Calculated properties

r²SCAN gives HgGaF6 in P-1 an enthalpy of formation of -2.0 eV/atom.

r²SCAN gives Y5Ru4Pd in P4/mmm an enthalpy of formation of -0.4 eV/atom.

r²SCAN gives Rh2Ir2Cu in P-3m1 an enthalpy of formation of 0.1 eV/atom.

r²SCAN predicts that Ca3GaSi3 in Imm2 has an enthalpy of formation of -0.6 eV/atom.

r²SCAN gives Ba2AuGa5 in Cmcm an enthalpy of formation of -0.6 eV/atom.

r2SCAN+rVV10 gives C9H14Br4 in P-1 an enthalpy of formation of -0.1 eV/atom.

r²SCAN predicts that K2CdPt2O6 in C2/m has an enthalpy of formation of -1.1 eV/atom.

r²SCAN gives Zr3PdPt2ZnGa2 in Amm2 an enthalpy of formation of -0.9 eV/atom.

r²SCAN predicts that AgGa in R-3m has an enthalpy of formation of 0.0 eV/atom.

r²SCAN predicts that LaYZnGa in F-43m has an enthalpy of formation of -0.5 eV/atom.

r2SCAN+rVV10 gives Rb2CdAsH in P2_1/m an enthalpy of formation of -0.4 eV/atom.

r2SCAN+rVV10 gives Rb3Ce3HfS8 in R-3m an enthalpy of formation of -2.1 eV/atom.

r²SCAN gives Cu3Al in Pnma an enthalpy of formation of -0.2 eV/atom. As measured, Cu3Al (phase not stated) has a formation enthalpy of -16.8 kcal/mol (298 K).

r²SCAN predicts that Pd4Pt2In in C2/m has an enthalpy of formation of -0.3 eV/atom.

r²SCAN predicts that Y3NiSe2 in Immm has an enthalpy of formation of -1.4 eV/atom.

r2SCAN+U predicts that SrNiPdO4 in Imma has an enthalpy of formation of -1.5 eV/atom.

r²SCAN gives Sc3Rh2IrSn3 in P-62m an enthalpy of formation of -0.9 eV/atom.

r2SCAN+rVV10 predicts that C28H26N4O10S2 in P-1 has an enthalpy of formation of -0.3 eV/atom.

r2SCAN+U predicts that K3Mg2CoF9 in P-3m1 has an enthalpy of formation of -3.3 eV/atom.

r2SCAN+U predicts that Li8Fe4O11 in P1 has an enthalpy of formation of -1.9 eV/atom.

r2SCAN+rVV10 gives Ba3SeF3 in R-3 an enthalpy of formation of -3.3 eV/atom.

r2SCAN+rVV10 predicts that LiGeSbTe3 in P3m1 has an enthalpy of formation of -0.3 eV/atom.

r2SCAN+rVV10 gives Y7Cu3Te12 in P1 an enthalpy of formation of -1.3 eV/atom.

r2SCAN+U predicts that BaMn2Si2O7 in C2/c has an enthalpy of formation of -2.9 eV/atom.

r2SCAN+rVV10 predicts that NaMgTeI in P3m1 has an enthalpy of formation of -1.2 eV/atom.

r²SCAN predicts that La3Pd20Si6 in Fm-3m has an enthalpy of formation of -0.8 eV/atom.

r²SCAN predicts that Ca3PdAu in P2_1/c has an enthalpy of formation of -0.7 eV/atom.

r²SCAN gives Ir6Zn5Ga in Immm an enthalpy of formation of -0.3 eV/atom.

r²SCAN gives Fe2Ni8Al in C2/m an enthalpy of formation of -0.2 eV/atom.

r2SCAN+rVV10 gives K2AgCl4 in P4/mmm an enthalpy of formation of -1.6 eV/atom.

r²SCAN gives ordered Hf3In0.5Ga0.5 in P4/mmm an enthalpy of formation of -0.2 eV/atom.

r²SCAN gives Rb2Li2SiO4 in P-1 an enthalpy of formation of -2.4 eV/atom.